{"formula": "Fe4MoTa", "sg": "P-3m1", "xc": "DFT (r2SCAN)", "shear modulus [GPa]": 105, "Young's modulus [GPa]": 267, "Poisson ratio": 0.28, "density [g/cm³]": 10.4, "hydrostatic bulk modulus [GPa]": 198, "universal anisotropy index": 0.11}